Simulation summary

near-interfacial B_Si defect with H incorporated in SiO₂-on-Si(001), 3.7 Å on the silicon side of interface no. 1; r2SCAN (remark: one site in one model; not checked against measurements); binding energy (positive if bound) relative to interstitial H 7.1 Å into the Si (Fermi level at the VBM of Si) 0.97 eV; binding energy (positive if bound) relative to interstitial H 7.1 Å into the Si (Fermi level at mid-gap of Si) 0.97 eV; binding energy (positive if bound) relative to interstitial H 7.1 Å into the Si (Fermi level at the CBM of Si) 0.61 eV
Ru/Cu(100) (single Ru adatom, 0.25 ML Cl); PBEsol (remark: not checked against measurements; it may sink or react before it hops; the added element's arrangement is assumed); hopping diffusion barrier in the easiest direction 0.652 eV
α-cristobalite SiO₂(101) with NH₂ at an areal density of 4.9 × 10¹⁴ cm⁻², reaction N-H* + InMe3 → N-InMe2* + CH4 (first ligand exchange), simulation box cross-sectional area: 1.63 nm2; r2SCAN+rVV10 (remark: the surface is metastable, as it has a lower form); zero-point correction to the activation barrier (from the adsorbed state) -0.13 eV; zero-point correction to the transition-state energy (relative to the separated reactants) -0.12 eV; zero-point correction to the adsorption energy before reaction 0.01 eV; zero-point correction to the reaction energy (from the separated reactants to the separated products) -0.03 eV
a-InGaZnO₄ cooled at a rate of 3 × 10¹² K/s, O atom (bonded to 2 In and 1 Ga at 1.86 to 2.08 Å), pristine, quenched model 7; HSE06 on r2SCAN geometries (remark: such values missed their lab check; a learned potential made the glass); quadrupole coupling C_Q of ¹⁷O 5.03 MHz
free pair of neutral sodium and palladium atoms, energies in the center-of-mass system, collision at zero impact parameter, lowest state found; scalar-relativistic MP2 (remark: not checked against measurements); distance of closest approach (at 3000 eV) 0.3294 Å
polar orthorhombic (Pca21) ZrO2 with Lu on 3.12% of the cation sites and Ta on 3.12% of the cation sites, stress-free, one quasi-random Zr30LuTaO64 cell, uniform polarization reversal with the polar and spacer layers swapping roles; HSE06 on r2SCAN+rVV10 geometries (remark: not checked against measurements; the band's highest image may be no saddle; may be too low, as this method's own top may lie elsewhere; another path to the same state is lower); switching barrier 35.5 meV per formula unit
gaseous TaHCl4, name: tetrachlorohydridotantalum; ωB97X-D3(BJ); Hirshfeld charge on the Ta atom 0.58 e; Hirshfeld charge on the H atom -0.09 e; least positive Hirshfeld charge on one Cl atom -0.14 e; most positive Hirshfeld charge on one Cl atom -0.10 e
zincblende GaN doped with O on 6.25% of anion sites and compensated by vacancies on 2.08% of cation sites, no external stress, supercell composition Ga₄₇N₄₅O₃; r2SCAN+rVV10; effective coordination number of Ga 4.0; mean bond length of Ga 1.939 Å; effective coordination number of N 4.0; mean bond length of N 1.941 Å; effective coordination number of O 3.0; mean bond length of O 1.897 Å
α-AlF3(01-12) at its fivefold site, ligand transfer F* + TiCl4 → Cl* + TiFCl3, which hands Cl to a top Al atom (originally bonded to 5 F), 1.92 nm² cell; HSE06-D3(BJ)//r2SCAN+rVV10 (remark: r2SCAN+rVV10 missed its lab check on barriers; a higher saddle may lie on the way; a lower path may exist; the ligand ends on another atom; the saddle may be that of another motion); overall barrier (largest rise from any state to a later one, desorption included) 1.60 eV
otherwise clean 2×1-reconstructed Ge(001) under an in-plane strain of −3.0%, reaction SiH2* → SiH* + H* (decomposition of an adsorbed fragment; the group's H moves to a surface Ge atom that is two bonds from its site) bridging the two atoms of one dimer (Ge and Ge), slab model with a 2.41 nm² lateral cell; RPBE//r2SCAN+rVV10 (remark: not checked against measurements; the surface rearranged as it relaxed); reaction energy 0.56 eV
zincblende InP (space group F4̄3m, no. 216), Cu on the In site, lowest formation energy configuration for each q; HSE06; transition level above the valence band top at a hydrostatic volume change of -1.5% (-1/-2) 0.671 eV; transition level above the valence band top at a hydrostatic volume change of +1.5% (-1/-2) 0.662 eV; transition level above the valence band top at -2% biaxial strain in the (001) plane in the most favourable orientation (-1/-2) 0.660 eV; transition level above the valence band top at +2% biaxial strain in the (001) plane in the most favourable orientation (-1/-2) 0.640 eV; transition level above the valence band top at -1% strain under uniaxial stress along [110] in the most favourable orientation (-1/-2) 0.654 eV; transition level above the valence band top at +1% strain under uniaxial stress along [110] in the most favourable orientation (-1/-2) 0.661 eV
4H-SiC (space group P6₃mc, no. 186), Cr on the Si site, 4H structure, hexagonal Si lattice site, charge-neutral, spin moment 2 μB, orientation-averaged; PBEsol (partly with r2SCAN force constants) + T-matrix and Boltzmann transport (remark: the same calculation in r2SCAN missed its lab check; leaves out scattering by the defect's spin or reorientation; from a small supercell, whose images affect the defect strongly); lattice thermal conductivity at 300 K (1e17 defects/cm³) 425 W/(m K); lattice thermal conductivity at 300 K (1e18 defects/cm³) 418 W/(m K); lattice thermal conductivity at 300 K (1e19 defects/cm³) 371 W/(m K); lattice thermal conductivity at 300 K (1e20 defects/cm³) 235 W/(m K); lattice thermal conductivity at 300 K (1e21 defects/cm³) 109 W/(m K)